DFT results

first saddle point on the reaction path for Ga–N bond rupture by HBr in water-solvated Ga(OH)2(H2O)-NHGa(OH)2(H2O) (cluster model for GaN), 3 further explicit waters, etchant at 1 mol/L, its parts already together, a path on which the metal first binds the new group; at this point: Ga-Br forms; ωB97M-V/SMD//B3LYP-D4; Wiberg bond index of the forming Ga–Br bond 0.22